Formula & Case & Method & Remark & EB(Hf 4f7/2) − EB(substrate Hf 4f7/2) [eV] \\
\hline
monoclinic HfO₂(001) after amination, with bridge-bonded NH₂ at 3.8 nm⁻² and bridge-bonded OH at 3.8 nm⁻² & surface Hf atom (bonded to 6 O and N; 1.6 Å below the surface's top heavy atom; one of 4 alike) & HSE06 ΔSCF on r2SCAN+rVV10 geometries & its lab check passed, but had no case like this; the surface is metastable, as it has a lower form; less sure for a transition metal in a compound & 0.01 \\